With DFT-LDA, we obtain for ordered Mg0.5Zn0.5Te (space group P3m1, no. 156) (biaxial ε∥ = +1.2%, (0001) plane) a conduction-band effective mass of 0.12 m₀.
With PBE+D3(BJ), we obtain for ZnSnO2 (space group P4mm) (remark: doubtful) a conduction-band effective mass of 0.32 m₀.
Calculations on ordered Sn0.5Ge0.5N (space group Ima2, no. 46) with DFT (PBE) yield a conduction-band effective mass of 0.28 m₀.
With PBE+D3(BJ), we obtain for a sheet of MgI2 a conduction-band effective mass of 0.88 m₀.
Calculations on K2SeBr6 (space group Fm-3m, no. 225) (+1% uniaxial strain parallel to [110]) with r2SCAN meta-GGA (remark: doubtful) yield a conduction-band effective mass of 0.36 m₀.
Calculations on Sn3S5Se (space group P3m1) (+1.5% uniaxial strain along [0001]) with PBE+D3(BJ) yield a conduction-band effective mass of 0.38 m₀.
With DFT (PBE), we obtain for ordered LiTa0.5Nb0.5O3 (space group R3, no. 146) (biaxial ε∥ = -1%, (0001) plane) (remark: doubtful) a conduction-band effective mass of 1.43 m₀.
Calculations on TiPb3O6 (space group P4/mmm, no. 123) with DFT (PBEsol) (remark: doubtful: the gap is so narrow that the bands may be inverted) yield a conduction-band effective mass of 0.22 m₀.
With DFT (PBE), we obtain for Ge2Bi2Te5 (space group Cm, no. 8) (remark: doubtful: the gap is so narrow that the bands may be inverted) a conduction-band effective mass of 0.10 m₀.
With DFT (PBE), we obtain for ordered Ta1.5Nb0.5O5 (space group Pm, no. 6) (biaxial ε∥ = +1.2%, (001) plane) a conduction-band effective mass of 0.70 m₀.
Calculations on ordered In0.5Al0.5N (space group P3m1, no. 156) (biaxial ε∥ = +1.5%, (0001) plane) with AM05 yield a conduction-band effective mass of 0.14 m₀.
With r2SCAN meta-GGA, we obtain for forsterite (Mg2SiO4) (space group Pnma, no. 62) (-0.75% uniaxial strain parallel to [100]) a conduction-band effective mass of 0.42 m₀.
Calculations on PbZrO2Se (space group P4/mmm, no. 123) with DFT (PBEsol) yield a conduction-band effective mass of 0.13 m₀.
With r2SCAN meta-GGA, we obtain for BN (space group P63/mmc, no. 194) (under biaxial strain of +3.6% in the (0001) plane, other dimensions fixed) a conduction-band effective mass of 0.56 m₀.
With WC, we obtain for ScNbO4 (space group P-4m2, no. 115) (remark: doubtful) a conduction-band effective mass of 0.59 m₀.
Calculations on SnSi5C6 (space group R3, no. 146) with PBE+D3(BJ) yield a conduction-band effective mass of 0.36 m₀.